| formula | system | theory | remark | C_Q (e²qQ/h) of ¹⁷O [MHz] |
|---|---|---|---|---|
| amorphous InGaZnO4 of low density (5.53 g/cm³) | O atom (bonded to 2 Ga; 3.32 Å from the defect) at interstitial H (charge -1; as a hydroxyl; nearest metals Zn at 2.4 Å, Zn at 2.6 Å, In at 2.8 Å, Zn at 3.2 Å and In at 3.3 Å) | LAK on r2SCAN geometries | such values missed their lab check; a learned potential made the glass; metals trap two of the electrons, and in HSE06 such forms are almost never as stable as charge +1; the sign means little, as η is near 1 | 4.71 |